First-principles data

We ran EAM (force field) on Fe3CoPt4Ni4 (Pmm2) (+2% uniaxial strain along [100], other dimensions held) and found that its strain energy is 3.562 meV/atom and its uniaxial stress (tension positive) is 4.689 GPa.
When In6PAs4Sb (R3) (-0.5% uniaxial strain along [1-100]) is calculated with DFT (PBE), the strain energy is 0.152 meV/atom and the uniaxial stress (tension positive) is -0.299 GPa.
When BaSrRu2O6 (Imm2) (-1.5% uniaxial strain along [010]) is calculated with SevenNet-0 (machine-learned potential), the strain energy is 1.175 meV/atom and the uniaxial stress (tension positive) is -1.913 GPa.
We ran PET-MAD-S 1.6+D3(BJ) (machine-learned potential) on 2H β-gallium(II) selenide (+2.4% biaxial strain in the (0001) plane, other dimensions held) and found that its strain energy is 10.37 meV/atom and its ⟨σ_∥⟩ (tension positive) is 2.676 GPa.
When K2CoI4 (P21/m) (+1.6% biaxial strain in the (001) plane, other dimensions held) is calculated with SevenNet-l3i5 (machine-learned potential), the strain energy is 1.138 meV/atom and the ⟨σ_∥⟩ (tension positive) is 0.256 GPa.
We ran PET-OMat-S (machine-learned potential) on ordered AlAs0.5Sb0.5 (P3m1) (-3% biaxial strain in the (0001) plane, other dimensions held) and found that its strain energy is 22.28 meV/atom and its ⟨σ_∥⟩ (tension positive) is -4.694 GPa.
When cesium strontium chloride (Cm) (-0.75% uniaxial strain along [100]) is calculated with PET-OMAD-S+D3(BJ) (machine-learned potential) (remark: doubtful), the strain energy is 0.111 meV/atom and the uniaxial stress (tension positive) is -0.140 GPa.
When ordered In0.5Ga0.5N (R3m) (+2.25% biaxial strain in the (0001) plane, other dimensions held) is calculated with DFT (PBEsol), the strain energy is 14.05 meV/atom and the ⟨σ_∥⟩ (tension positive) is 7.307 GPa.
We ran PET-MAD-S 1.6+D3(BJ) (machine-learned potential) on an isolated sheet of NbWReS6 (-0.5% uniaxial strain in its plane, at right angles to a shortest lattice vector) and found that its strain energy is 0.189 meV/atom and its 2D uniaxial stress σ (positive in tension) is -0.470 N/m.
When AlYO3 (P3m1) (+1% biaxial strain in the (0001) plane) is calculated with DFT (PBE), the strain energy is 2.150 meV/atom and the ⟨σ_∥⟩ (tension positive) is 2.735 GPa.
We ran PBE+D3(BJ) on zinc-blende boron phosphide (F-43m) (-3% uniaxial strain along [110]) and found that its strain energy is 13.19 meV/atom and its uniaxial stress (tension positive) is -12.31 GPa.
When IrCoSi2 (P21) (+2.4% uniaxial strain along [001], other dimensions held) is calculated with DFT (PBEsol), the strain energy is 6.564 meV/atom and the uniaxial stress (tension positive) is 7.084 GPa.
When SrC2N2S2 (C2/c) (-2.4% uniaxial strain along [010]) is calculated with DFT (PBEsol), the strain energy is 1.042 meV/atom and the uniaxial stress (tension positive) is -0.700 GPa.
We ran PET-OMat-S (machine-learned potential) on ordered Zr0.5Ti0.5S2 (I-4m2) (+2% biaxial strain in the (110) plane, other dimensions held) and found that its strain energy is 6.109 meV/atom and its ⟨σ_∥⟩ (tension positive) is 2.101 GPa.
We ran PBE+D3(BJ) on MoWS4 (P-6m2) (-2% biaxial strain in the (0001) plane) and found that its strain energy is 13.64 meV/atom and its ⟨σ_∥⟩ (tension positive) is -6.329 GPa.
When hexagonal vanadium disilicide (+3% biaxial strain in the (0001) plane) is calculated with PET-OMAD-S (machine-learned potential), the strain energy is 23.66 meV/atom and the ⟨σ_∥⟩ (tension positive) is 9.520 GPa.
We ran PET-OMat-S (machine-learned potential) on ordered Ta1.5Nb0.5O5 (Cm) (-1.5% biaxial strain in the (100) plane) and found that its strain energy is 6.291 meV/atom and its ⟨σ_∥⟩ (tension positive) is -4.052 GPa.
When La-123 (Pmmm) (+3% biaxial strain in the (001) plane, other dimensions held) is calculated with DFT (PBE), the strain energy is 20.89 meV/atom and the ⟨σ_∥⟩ (tension positive) is 7.416 GPa.
When vacancy-ordered double perovskite cesium hexachlorostannate(IV) (Fm-3m) (+1.5% biaxial strain in the (001) plane, other dimensions held) is calculated with AM05, the strain energy is 0.459 meV/atom and the ⟨σ_∥⟩ (tension positive) is 0.232 GPa.
When CdHgSSe (R3m) (+1.6% uniaxial strain along [0001]) is calculated with DFT-LDA, the strain energy is 1.386 meV/atom and the uniaxial stress (tension positive) is 1.075 GPa.
We ran DFT (PBEsol) on CdHgBe2S4 (P3m1) (+1.5% uniaxial strain along [0001], other dimensions held) and found that its strain energy is 2.265 meV/atom and its uniaxial stress (tension positive) is 2.494 GPa.
We ran Stillinger-Weber (force field) on Zn5SSe3Te (Imm2) (+3% biaxial strain in the (001) plane) and found that its strain energy is 14.56 meV/atom and its ⟨σ_∥⟩ (tension positive) is 3.228 GPa.
When NiCu4 (C2/m) (+3% biaxial strain in the (001) plane, other dimensions held) is calculated with DFT (PBE) (remark: doubtful), the strain energy is 19.28 meV/atom.
We ran MACE-MPA-0 (machine-learned potential) on ordered In0.5Ga0.5As (Cm) (+2.4% uniaxial strain along [100], other dimensions held) and found that its strain energy is 4.450 meV/atom and its uniaxial stress (tension positive) is 2.171 GPa.